Simulation summary

Crystal & Symmetry & System & Theory & Remark & Average electron effective mass [m0] \\
\hline
YSc3Rh4Te4 & P-43m & - & SCAN & - & 0.14 \\
Sn$_4$PtS$_{10}$ & C2/m, monoclinic & nanosheet, layer count 1 & LDA & - & 0.46 \\
ScAg$_3$P$_2$O$_8$ & C2/m, monoclinic & - & vdW-DF-cx & - & 0.48 \\
GaS (gallium monosulfide) & C2/m, monoclinic & nanosheet, 2-layer & LDA & - & 0.27 \\
CsKCd$_2$P$_2$ & P$\bar{3}$m1, trigonal & - & r²SCAN & - & 0.08 \\
Ga$_3$PAs$_2$ & Pm, monoclinic & - & PBEsol & - & 0.05 \\
Sn$_3$SiGe$_2$N$_8$ & Cm, monoclinic & - & PBEsol & - & 0.16 \\
Ca$_3$MgNb$_2$N$_6$ & P1, triclinic & - & HSE06 & - & 0.87 \\
In4TeS3 & Fmm2 & - & r2SCAN-L & doubtful: the gap is so narrow that the bands may be inverted & 0.41 \\
K$_2$NaI$_3$ & Immm, orthorhombic & - & SCAN+rVV10 & - & 0.33 \\
CoTeMoO$_6$ & P2$_1$2$_1$2, orthorhombic & nanosheet, 2-layer & r²SCAN & not the ground state & 1.97 \\
Ba$_2$ZnO$_3$ & C2/c, monoclinic & - & r²SCAN & - & 0.38 \\
Ca$_3$Al$_2$O$_6$ (C3A) & I4/mmm, tetragonal & - & vdW-DF3-opt1 & - & 0.56 \\
BaSiO3 & R-3m & - & TASK & - & 0.45 \\
InAl$_3$As$_3$Sb & P3m1, trigonal & - & r2SCAN+rVV10+SOC & - & 0.11 \\
Cs$_2$AcBiTe$_4$ & P2/m, monoclinic & - & r²SCAN & doubtful & 0.29 \\
AgBSe$_2$ & P$\bar{1}$, triclinic & - & PBEsol+D3(BJ) & - & 0.30 \\
CsLiCdO$_2$ & P$\bar{1}$, triclinic & - & r2SCAN+D4 & - & 0.36 \\
In3GaSe3S & Pm & - & r2SCAN+D4 & - & 0.14 \\
RaPo$_3$ & P4/mbm, tetragonal & - & PBEsol & - & 0.15 \\
BaAu$_2$SnSe$_2$S$_2$ & C2, monoclinic & - & HSE06 & - & 0.37 \\
GaAl$_2$In$_2$BP$_6$ & Cm, monoclinic & - & PBEsol & - & 0.40 \\
Mg$_2$Zn$_2$SiGeO$_8$ & Cm, monoclinic & - & LAK & - & 0.36 \\
SnF$_3$ & Fm$\bar{3}$m, cubic & - & vdW-DF & - & 0.50 \\
CrSeI & P21/m & - & HSE06 & doubtful & 0.54 \\
Na$_2$ZrCl$_6$ (sodium hexachlorozirconate(IV)) & R$\bar{3}$, rhombohedral & nanosheet, 4-layer & LDA & doubtful & 2.12 \\
Ga$_2$SeS & Imm2, orthorhombic & - & vdW-DF2 & - & 0.16 \\
SrCaSCl2 & P2/m & - & HSE06+D3(BJ) & - & 0.65 \\
InTe (indium(II) telluride) & R$\bar{3}$m, rhombohedral & nanosheet, layer count 1 & LDA & - & 0.13 \\
ZrSSe & Pmn2$_1$, orthorhombic & - & r2SCAN+D3(BJ)-ATM & - & 0.70 \\
Mg$_2$Zn$_8$Se$_2$Te$_5$S$_3$ & Pm, monoclinic & - & HSE06 & - & 0.17 \\
ZrMoN$_2$ & P31m, trigonal & - & HSE06 & - & 0.50 \\